First-principles data

Rh/Zn(0001) (single adatom, B step, triangular microfacet) by transition-state theory on PBEsol (remark: the same calculation in r2SCAN+rVV10 missed its lab check on barriers; probably depends on the cell's size; the prefactor is assumed, and may be tenfold off) => adatom jump rate per path on the terrace at 25 °C 0.00077 s⁻¹, adatom jump rate per path on the terrace at 100 °C 1.5 s⁻¹, adatom jump rate per path on the terrace at 250 °C 9400 s⁻¹, adatom jump rate per path on the terrace at 400 °C 1.3e+06 s⁻¹